First-principles data

Compound & Symmetry & Case & Theory & Remark & Result \\
\hline
Sr3ZrHf2O9 & P4/mmm & +3% biaxial strain in the (001) plane, other dimensions held & PBEsol & doubtful & E_strain 30.62 meV atom⁻¹ \\
InSn & P63/mmc & +0.5% biaxial strain in the (11-20) plane & PBE+D3(BJ) & - & E_strain 0.151 meV atom⁻¹; average in-plane stress (σ_xx + σ_yy)/2 (tensile > 0) 0.175 GPa \\
Nb2V2CN3 & Imm2 & +3% uniaxial strain along [001] & PET-MAD-S 1.6 (machine-learned potential) & - & E_strain 13.55 meV atom⁻¹; uniaxial tensile stress (negative in compression) 14.47 GPa \\
antiperovskite Ca3SnO & No. 221 & +3.6% shear strain between [001] and [110] & PBEsol & - & E_strain 4.773 meV atom⁻¹; shearing stress 1.956 GPa \\
ordered Hg0.5Zn0.5S0.75Se0.25 & No. 156 & +2.4% biaxial strain in the (11-20) plane, other dimensions held & Stillinger-Weber (force field) & - & E_strain 13.55 meV atom⁻¹; average in-plane stress (σ_xx + σ_yy)/2 (tensile > 0) 3.658 GPa \\
HfZr5N6 & C2/m & -0.75% biaxial strain in the (010) plane & PET-OMAD-S (machine-learned potential) & - & E_strain 1.954 meV atom⁻¹; average in-plane stress (σ_xx + σ_yy)/2 (tensile > 0) -3.591 GPa \\
As2Te3 & - & freestanding sheet, -1.5% uniaxial strain along a shortest lattice vector & PBEsol & - & E_strain 1.896 meV atom⁻¹; uniaxial membrane stress (negative in compression) -0.931 N/m \\
ordered In0.75Ga0.25As & No. 160 & +1.6% biaxial strain in the (0001) plane, other dimensions held & MACE-MPA-0 (machine-learned potential) & - & E_strain 5.452 meV atom⁻¹; average in-plane stress (σ_xx + σ_yy)/2 (tensile > 0) 1.864 GPa \\